Computed values

Ti4CuGa5 [P4/m], (101) surface, 13.1 Å film / optB88-vdW (remark: doubtful: it includes the strain energy of another functional's geometry) / E_surf 2.07 J m⁻²
LaScPt2Zn [I-4m2], (100) surface plane, slab thickness = 8.1 Å / r2SCAN meta-GGA / E_surf 1.26 J m⁻²
2H-Ag, (10-11) surface plane, slab thickness = 10.9 Å / DFT (PBEsol) / E_surf 1.06 J m⁻²; vs measured: Ag (Fm-3m): mean surface energy = 1.14 J/m²
BaAgAsTe3 [P21/m], (110) surface plane, slab thickness = 11.6 Å / DFT (PBEsol) / E_surf 0.37 J m⁻²